{"compound": "W2Re2CN", "space_group": "P-6m2", "method": "DFT-r2SCAN", "enthalpy of formation [eV/atom]": -0.18}
{"compound": "Ag2CdGeTe4", "space_group": "I-4", "method": "DFT-r2SCAN", "enthalpy of formation [eV/atom]": -0.21}